Crystal & System & Method & Remark & Result \\
\hline
reaction RuCp2* → Ru(Cp)* + (Cp)* on Ru/Si-terminated CsCl-type RuSi(110) & - & harmonic transition-state theory on rev-vdW-DF2 & this method missed its lab check on barriers; the saddle is mainly another motion than the bond's breaking & log10 of the forward rate constant in s⁻¹ (200 °C) -9.0; log10 of the forward rate constant in s⁻¹ (300 °C) -5.1; log10 of the forward rate constant in s⁻¹ (400 °C) -2.4; log10 of the backward rate constant in s⁻¹ (300 °C, per site at unit coverages) -12.6; log10 of the reaction probability per collision from the gas (300 °C) -16.4 \\
TiBr* → Ti* + Br* on the Si-terminated C49-TiSi$_2$(021) surface (a < c < b) & - & harmonic transition-state theory on rev-vdW-DF2 & this method missed its lab check on barriers; the surface itself rearranges & log10 of the forward rate constant in s⁻¹ (200 °C) 1.2; log10 of the forward rate constant in s⁻¹ (300 °C) 3.1; log10 of the forward rate constant in s⁻¹ (400 °C) 4.5; log10 of the backward rate constant in s⁻¹ (300 °C, per site at unit coverages) 9.0 \\
the reaction H2* → 2 H* on Al-terminated θ-CuAl2(001) precovered with 8.2 CH3 per nm² & 1.46 nm² cell & harmonic transition-state theory on RPBE//rev-vdW-DF2 & the surface itself rearranges & log10 of the forward rate constant in s⁻¹ (200 °C) -1.0; log10 of the forward rate constant in s⁻¹ (300 °C) 0.8; log10 of the forward rate constant in s⁻¹ (400 °C) 2.1; log10 of the backward rate constant in s⁻¹ (300 °C, per site at unit coverages) 3.7; log10 of the reaction probability per collision from the gas (300 °C, if the layer doesn't block it) -11.5 \\
the reaction Ir(Me-amd)* + H* → Ir* + HMe-amd* on Al/Ir-terminated IrAl(110) & HMe-amd: N,N'-dimethylacetamidine, Me-amd: N,N'-dimethylacetamidinate & harmonic transition-state theory on r²SCAN+rVV10//rev-vdW-DF2 & the same calculation in rev-vdW-DF2 missed its lab check on barriers & log10 of the forward rate constant in s⁻¹ (200 °C, per site at unit coverages) -4.9; log10 of the forward rate constant in s⁻¹ (300 °C, per site at unit coverages) -2.2; log10 of the forward rate constant in s⁻¹ (400 °C, per site at unit coverages) -0.2; log10 of the backward rate constant in s⁻¹ (300 °C, per site at unit coverages) 8.9 \\
dissociation of adsorbed CH$_3$CH(CH$_2$)CH$_3$ into adsorbed CH$_3$C(CH$_2$)CH$_3$ and H on the Al/Sc-terminated Al$_3$Sc(111) surface & - & harmonic transition-state theory on RPBE//rev-vdW-DF2 & - & log10 of the forward rate constant in s⁻¹ (200 °C) 7.3; log10 of the forward rate constant in s⁻¹ (300 °C) 8.4; log10 of the forward rate constant in s⁻¹ (400 °C) 9.1; log10 of the backward rate constant in s⁻¹ (300 °C, per site at unit coverages) 6.7 \\
elementary step AlHI$_2$* + * → AlI$_2$* + H* on Mo(110) & - & harmonic transition-state theory on RPBE//rev-vdW-DF2 & a bond is so stretched that an adsorbate may be little more than its pieces; no saddle, as the path falls straight to the products; a reactant or product has no intact minimum; further bonds break past the saddle & log10 of the forward rate constant in s⁻¹ (200 °C) 11.6; log10 of the forward rate constant in s⁻¹ (300 °C) 11.8; log10 of the forward rate constant in s⁻¹ (400 °C) 12.0 \\
dissociation of adsorbed N$_2$H$_4$ into 2 adsorbed NH$_2$ on Ru(10$\bar{1}$5) & - & harmonic transition-state theory on RPBE//rev-vdW-DF2 & - & log10 of the forward rate constant in s⁻¹ (200 °C) 11.2; log10 of the forward rate constant in s⁻¹ (300 °C) 11.6; log10 of the forward rate constant in s⁻¹ (400 °C) 11.9; log10 of the backward rate constant in s⁻¹ (300 °C, per site at unit coverages) -11.2; log10 of the reaction probability per collision from the gas (300 °C) 0.0 \\
dissociation of adsorbed CH$_3$CH(CH$_3$)NC(CH$_2$)NC(CH$_3$)CH$_3$ into adsorbed CH$_3$CH(CH$_2$)NC(CH$_2$)NC(CH$_3$)CH$_3$ and H on the Ni/Si-terminated NiSi(111) surface & - & harmonic transition-state theory on RPBE//rev-vdW-DF2 & - & log10 of the forward rate constant in s⁻¹ (200 °C) -6.7; log10 of the forward rate constant in s⁻¹ (300 °C) -3.3; log10 of the forward rate constant in s⁻¹ (400 °C) -0.9 \\
elementary step NH$_2$NH* + * → NH$_2$N* + H* on Ir(211) & - & harmonic transition-state theory on rev-vdW-DF2 & this method missed its lab check on barriers & log10 of the forward rate constant in s⁻¹ (200 °C) 3.4; log10 of the forward rate constant in s⁻¹ (300 °C) 5.2; log10 of the forward rate constant in s⁻¹ (400 °C) 6.5; log10 of the backward rate constant in s⁻¹ (300 °C, per site at unit coverages) -0.6 \\
CH$_4$_ads → CH$_3$_ads + H_ads on silicon-terminated NbSi$_2$(10$\bar{1}$2) & - & harmonic transition-state theory on rev-vdW-DF2 & this method missed its lab check on barriers; the surface itself rearranges & log10 of the forward rate constant in s⁻¹ (200 °C) -0.4; log10 of the forward rate constant in s⁻¹ (300 °C) 1.4; log10 of the forward rate constant in s⁻¹ (400 °C) 2.7; log10 of the backward rate constant in s⁻¹ (300 °C, per site at unit coverages) 0.3; log10 of the reaction probability per collision from the gas (300 °C) -10.1 \\
the reaction SiOC(CH3)(CHC(CH3)(O))* → acac* + Si* on Si-terminated CoSi2(111) & acac: acetylacetonate & harmonic transition-state theory on r²SCAN+rVV10//rev-vdW-DF2 & the same calculation in rev-vdW-DF2 missed its lab check on barriers & log10 of the forward rate constant in s⁻¹ (200 °C) 0.2; log10 of the forward rate constant in s⁻¹ (300 °C) 2.5; log10 of the forward rate constant in s⁻¹ (400 °C) 4.2; log10 of the backward rate constant in s⁻¹ (300 °C, per site at unit coverages) 4.5 \\
surface reaction SiBr$_2$I$_2$(a) → SiBr$_2$I(a) + I(a) on the Si termination of hexagonal MoSi$_2$(10$\bar{1}$1) & - & harmonic transition-state theory on r²SCAN+rVV10//rev-vdW-DF2 & the same calculation in rev-vdW-DF2 missed its lab check on barriers; the surface itself rearranges; no saddle, as the path falls straight to the products & log10 of the forward rate constant in s⁻¹ (200 °C) 10.7; log10 of the forward rate constant in s⁻¹ (300 °C) 11.1; log10 of the forward rate constant in s⁻¹ (400 °C) 11.4; log10 of the backward rate constant in s⁻¹ (300 °C, per site at unit coverages) -3.1; log10 of the reaction probability per collision from the gas (300 °C) -1.0 \\